{"formula": "In₂Al₃GaP₄As₂", "sg": "C2, no. 5", "xc": "LDA", "remark": "doubtful: it includes the strain energy of another functional's geometry", "ΔE_mix vs. Imm2 InAl₂P₂As and Imm2 InGa₂P₂As [meV atom⁻¹]": 3.258}